First-principles data

Within r²SCAN+rVV10, ordered Mo<sub>0.75</sub>W<sub>0.25</sub>O<sub>3</sub> [Cm, No. 8] (+1% isotropic strain within the (001) plane) (remark: doubtful) is found to have a hole effective mass m<sub>h</sub>* harmonically averaged over directions of 1.753 m_0.
Y4Sb3Te [Pmm2] was studied in HSE, where its theoretical electronic band gap equals 0.00 eV.